We ran DFT (r2SCAN) on K$_2$NaGaAs$_2$ (No. 72) and found that its B$_0$ is 24 GPa.

When Ti5As3 (P63/mcm) is calculated with DFT (r2SCAN), the B$_0$ is 138 GPa.

We ran r2SCAN+rVV10 on Cs$_2$HgTe (No. 225) and found that its B$_0$ is 15 GPa.

When BaTi(PO$_4$)$_2$ (No. 164) is calculated with DFT (r2SCAN), the B$_0$ is 80 GPa.

When Zn5SeS4 (P3m1) is calculated with DFT (r2SCAN), the B$_0$ is 75 GPa.

We ran DFT (r2SCAN) on CsTe2S4 (P1) and found that its B$_0$ is 9 GPa.

We ran r2SCAN+rVV10 on CaLa2Te4 (I-42d) and found that its B$_0$ is 49 GPa.

We ran DFT (r2SCAN) on Sc$_3$CoC$_4$ (No. 71) and found that its B$_0$ is 183 GPa.